First-principles data

Task: estimate the PBEsol result for the Os$_{Fe}$ defect (13-fold site) in epsilon-Fe$_5$Al$_8$ (site fraction 1/10) (remark: doubtful).
Answer: cell spin magnetic moment 14.27 μ_B